Simulation summary

CSi7 (Pm, monoclinic), uniaxial strain ε = -3% along [100] by GGA-PBE -> theoretical band gap 0.00 eV